DFT results

Q: What does r2SCAN+rVV10 give for a neutral P vacancy (site 6 of 6) in In3GaAl2P6 (Cm) (36-atom cell, from the pure elements)?
A: The defect formation energy is 3.09 eV.